Computed values

LiBa4Pb12 (Im-3m) was studied in DFT-r2SCAN, where its density equals 9.07 g/cm³, its energy above competing phases equals 39 meV/atom, its cohesive energy equals 3.02 eV/atom and its states at Fermi level equals 0.58 per eV per atom. Within DFT-r2SCAN, LaGeBO5 (P31) is found to have a density of 5.14 g/cm³, an energy above competing phases of 3 meV/atom and a cohesive energy of 6.27 eV/atom. Sr2ScCrAsO3 (P4/nmm) was studied in DFT-r2SCAN, where its density equals 4.92 g/cm³, its energy above competing phases equals -6 meV/atom, its cohesive energy equals 5.39 eV/atom and its states at Fermi level equals 0.22 per eV per atom. Within r2SCAN+rVV10, 2H-MoSe2 (P63/mmc) is found to have a density of 6.72 g/cm³, an energy above competing phases of 6 meV/atom and a cohesive energy of 4.55 eV/atom. Experimentally, it has a density of 6.9 g/cm³ (2H) and a cohesive energy of 4.55 eV per atom (heats of formation). Within r2SCAN+rVV10, RuB2 (Pnma) is found to have a density of 7.80 g/cm³, an energy above competing phases of 111 meV/atom and a cohesive energy of 6.61 eV/atom. In experiments on RuB2 (Pmmn), the density is 7.567 g/cm³ (X-ray). Within DFT-r2SCAN, Au2ZrAl (Fm-3m) is found to have a density of 11.79 g/cm³, an energy above competing phases of 38 meV/atom, a cohesive energy of 4.59 eV/atom and a states at Fermi level of 0.30 per eV per atom. Within DFT-r2SCAN, Dy2Tl (Pmmn) is found to have a density of 10.55 g/cm³, an energy above competing phases of 15 meV/atom and a states at Fermi level of 0.46 per eV per atom. SrCeO3 (strontium cerium oxide) (Pnma) was studied in DFT-PBEsol, where its density equals 5.86 g/cm³ and its energy above competing phases equals 28 meV/atom. In experiments on it, the density is 5.854 g/cm³ (perovskite, from unit-cell volume).